Calculated properties

Crystal & Space group & System & Theory & Remark & Result \\
\hline
an O vacancy with 2 N in place of 2 O beside it near the interface of orthorhombic HfO2(100) on amorphous SiO2 & - & 0.3 Å into the orthorhombic HfO2 from interface 1 & HISS & one site in one model; a metastable level in HSE06; includes a wider rearrangement of the stack; the same calculation in HSE06 missed its lab check & E(+3/+2) − Ev, orthorhombic HfO2 2.46 eV \\
(CH3)2NNH2(ad) → CH3N(CH2)NH2(ad) + H(ad) on EtCp/Mo(110) (EtCp precoverage 2.3 × 10¹⁴ cm⁻²) & - & surface cell area 1.75 nm² & RPBE//rev-vdW-DF2 & any barrier to entering the layer is left out & apparent activation barrier, referenced to the gas-phase reactant 2.13 eV \\
isolated Cr adatom at the A-type step (square microfacet) of Ag(111) & - & - & transition-state theory on r2SCAN+rVV10 & this method missed its lab check on barriers; only a scale, as the barrier is under 3 kT & terrace diffusion hop rate per path at 25 °C 2.1e+11 s⁻¹; terrace diffusion hop rate per path at 100 °C 3.1e+11 s⁻¹; terrace diffusion hop rate per path at 250 °C 4.9e+11 s⁻¹; terrace diffusion hop rate per path at 400 °C 6.4e+11 s⁻¹ \\
amorphous In-Ga oxide (In:Ga = 1:5) & - & In atom (bonded to 6 O at 2.08 to 2.36 Å), defect-free, quenched sample 4 & LAK on r2SCAN geometries & such values missed their lab check, which had only other elements; a learned potential made the glass & quadrupole coupling constant C_Q of ¹¹⁵In -138 MHz \\
MoBr4···CH3CH2I precursor complex on the gas-phase oxidative-addition pathway to Mo(C2H5)Br4I & - & triplet spin state & ωB97X-D3(BJ) & - & scissile C–I bond distance 2.13 angstrom; Mayer bond order of the reaction's scissile C–I bond 0.99; d(Mo–C) for the bond formed by the reaction 3.86 angstrom; Mo–C Mayer BO (bond made in the reaction) 0.00; d(Mo–I) for the bond formed by the reaction 2.84 angstrom; Mo–I Mayer BO (bond made in the reaction) 0.54 \\
O vacancy near the interface of SiO2 on Si3N4 (model 2) & - & 2.2 Å from interface 1 in a-SiO2, coordinated by 2 Si & HISS & one site in one model; a metastable level in HSE06; the same calculation in HSE06 missed its lab check & (+2/+1) charge transition level above the VBM of amorphous Si3N4 0.90 eV; (+1/0) charge transition level above the VBM of amorphous Si3N4 0.52 eV \\
freestanding (001)-oriented monoclinic ZrO2 (P21/c) thin film with a thickness of 6 cation layers & - & bare 2×1 supercell of 54 Å² with 1 Ca substituting for Zr and 1 O vacancy, dopants in cation layer 2 from the surface & LDA on r2SCAN+rVV10 geometries & the same calculation in r2SCAN+rVV10 missed its lab check; includes a move of the O vacancy to the surface; the doped film is only metastable with the dopants in the middle & Ca segregation energy relative to the film center, negative when favorable -0.579 eV per Ca \\
cubic zirconium(IV) carbide (ZrC) & Fm-3m & Mo solute, chemical-potential range limited by precipitation of the pure elements or by vacancies forming spontaneously, without other compounds as competing phases & DFT (r2SCAN) & not checked against measurements & activation energy for interstitial diffusion at equilibrium under Zr-rich conditions, referenced to the most stable site 8.15 eV; activation energy for interstitial diffusion at equilibrium under C-rich conditions, referenced to the most stable site 9.30 eV \\